DFT results

formula; space group; system; method; remark; result
In₇NP₆; #8; Sb incorporated on the P sublattice (site 3 of 3), 1 in every 12 substituted; r2SCAN+rVV10; -; substitution energy 0.7 eV
RhPtGa4; P4/mmm; -; DFT-HSE06; -; density of states within about 0.4 eV of the Fermi level 0.377 states/eV per atom
PtPdGe (112̄0) surface; #156; 6.1 Å thin film; DFT-HSE06; -; calculated band gap 0.0 eV
SnRbCl₂I (001) surface; #11; 8.2 Å thin film; HSE12; doubtful: the cell's symmetry or starting geometry may have kept it from a lower structure; calculated smallest direct gap 3.115 eV
Cd2Hg2STe3; R3m; (11-20) surface, 11.2 Å film; DFT-PBEsol; -; electron affinity 4.5 eV
HfRh2Al5; I4/mmm; (100) surface, 8.1 Å film; DFT-PBEsol; -; work function 4.6 eV
GaTi₃C; #65; neutral Ga interstitial, 30-atom host supercell; BEEF-vdW; doubtful: the average over energy may be far from the value at the Fermi level itself, and can even change the other way; density of states within about 0.4 eV of the Fermi level 0.674 states/eV per atom
K3CaHP2O8; C2/m; neutral Ca vacancy, 60-atom cell, from the pure elements; DFT (LDA); doubtful: it includes the strain energy of another functional's geometry; defect formation energy 11.0 eV
Au₂PdMg₈ (001) surface; #71; 12.5 Å thin film; DFT-r2SCAN; -; "mean distance to the nearest neighbour 2.761 Å; distance between the film's outermost nuclei 10.62 Å; shortest distance between two atoms 2.647 Å"
ordered Sc₀.₈₇₅In₀.₁₂₅N; #47; -; DFT-HSE06; -; "calculated widest gap near the Fermi level 1.303 eV; calculated gap between filled and empty levels 1.303 eV"
NaK₃P₂O₆F₂; #164; neutral F interstitial, 42-atom host supercell; DFT-r2SCAN; -; largest shift of a host atom 1.967 Å
MgHg2Zn5S8; P3m1; -; DFT-HSE06; -; "calculated widest gap near the Fermi level 1.712 eV; calculated gap between filled and empty levels 1.712 eV"
Fe3Pt2Ni5; P2/m; -; DFT-PBEsol; -; net moment 1.2 μB per atom
MgZrPdCu; F-43m; (110) surface, 9.1 Å film; optB88-vdW; doubtful: it includes the strain energy of another functional's geometry; surface energy 1.5 J/m²
Zn₃Mg₂Se₄Te (112̄0) surface; #160; 4.1 Å thin film; DFT-HSE06; -; calculated smallest direct gap 3.419 eV
Zr₂HfO; #52; neutral Zr interstitial, supercell size: 32 atoms, reference: pure elements; DFT-PBEsol; -; defect formation energy 4.1 eV
Al₄Zn₄Ag₃ (100) surface; #2; 4.7 Å thin film; DFT-HSE06; -; density of states within about 0.2 eV of the Fermi level 0.278 states/eV per atom
Na₅H₄F; #166; neutral H vacancy (site 2 of 2), 40-atom host supercell; DFT-r2SCAN; -; "mean outward shift of the defect site's first shell of neighbours 0.047 Å; largest shift of a host atom 0.049 Å"
Sc4HfNi5; P4/mmm; (110) surface, 8.8 Å film; DFT-r2SCAN; -; work function 3.6 eV
LaScP; I4/mmm; (100) surface, 8.3 Å film; HISS+SOC; -; calculated band gap 0.0 eV
InBiSe₃ (100) surface; #62; 4.9 Å thin film; HISS; -; calculated smallest direct gap 1.796 eV
ZnAgGd₂; #123; -; r2SCAN+SOC; -; net moment 3.7 μB per atom
BaRh2Zn; R3m; -; HISS+SOC; -; "density of states within about 0.2 eV of the Fermi level 0.315 states/eV per atom; mean Fermi velocity 6.668 10⁵ m/s"
Y2Pt2Ga3; P-1; -; TASK; -; calculated band gap 0.0 eV